## the second transition state in the aqueous cleavage of the Ga-P bond of GaCl2(H2O)-PH2 (a cluster model of GaP) by HCl, 3 further explicit waters, etchant at 1 mol/L, its parts already together, a path on which the metal first binds the new group; at this point: Ga-Cl forms
ωB97M-V/SMD//B3LYP-D4 results
remark: the vibrations don't confirm a saddle
Ga-Cl Wiberg bond order (forming bond): 0.37